| formula | space group | method | result |
|---|---|---|---|
| tetragonal Hf₂MoAg | P4/mmm, tetragonal | r²SCAN | color coordinate L* 73; CIE a* 5; b* (CIELAB color) 0.00; C* (CIELAB color) 5 |
| orthorhombic MnSiO₃ | Pbcn, orthorhombic | r²SCAN+U | 11 component of the elastic stiffness tensor in Voigt notation 168 GPa; 12 component of the elastic stiffness tensor in Voigt notation 78.0 GPa; 13 component of the elastic stiffness tensor in Voigt notation 52.5 GPa; 22 component of the elastic stiffness tensor in Voigt notation 113 GPa; 23 component of the elastic stiffness tensor in Voigt notation 55.4 GPa; 33 component of the elastic stiffness tensor in Voigt notation 209 GPa |